First-principles data

## RuNiAl₃ (space group I4mm, tetragonal), neutral Ru-site vacancy (VRu), 25 atoms per supercell
DFT (r2SCAN) results
DOS near E_F (about ±0.4 eV): 0.346 states/eV per atom

## ordered W₀.₇₅Mo₀.₂₅Te₂ (space group Pm, monoclinic), I on the Te site (ITe) (site 8 of 8), sublattice concentration 1/16
PBE+D3(BJ) results
DOS near E_F (about ±0.4 eV): 0.303 states/eV per atom

## dhcp Al (space group P63/mmc), neutral Al interstitial, 48-atom cell
AM05 results
remark: doubtful
DOS near E_F (about ±0.4 eV): 0.426 states/eV per atom

## SrAg4Sb2 (space group R-3m)
r2SCAN+D3(BJ) results
DOS near E_F (about ±0.4 eV): 0.134 states/eV per atom

## ZrTa₂C₃ (space group P-3m1, trigonal), Ti on the Zr site (TiZr), sublattice concentration 1/4
DFT-PBEsol results
DOS near E_F (about ±0.4 eV): 0.308 states/eV per atom

## Ba₂Ag₂PBi (space group P-6m2, hexagonal)
DFT (LDA) results
remark: doubtful
DOS near E_F (about ±0.4 eV): 0.134 states/eV per atom

## ordered W₀.₅Mo₀.₅N (space group Pmc2₁, orthorhombic), Ti on the Mo site (TiMo), sublattice concentration 1/8
DFT-PBEsol results
DOS near E_F (about ±0.4 eV): 0.408 states/eV per atom

## ordered Ta₀.₅Nb₀.₅Se₄ (space group P422, tetragonal)
DFT (r2SCAN) results
DOS near E_F (about ±0.4 eV): 0.243 states/eV per atom

## fcc titanium
DFT-PBEsol results
DOS near E_F (about ±0.4 eV): 1.622 states/eV per atom

## Ru₃Sb (space group Pm-3m, cubic), neutral Sb-on-Ru antisite (SbRu), 32 atoms per supercell
DFT-PBE results
DOS near E_F (about ±0.4 eV): 1.374 states/eV per atom

## Ti₈CN₇ (space group Cmmm, orthorhombic), P on the N site (PN) (site 1 of 3), x_P = 7.14%
TPSS results
DOS near E_F (about ±0.4 eV): 0.408 states/eV per atom

## Ni₃In₂S₂ (space group R-3m, rhombohedral)
DFT (r2SCAN) results
DOS near E_F (about ±0.4 eV): 0.422 states/eV per atom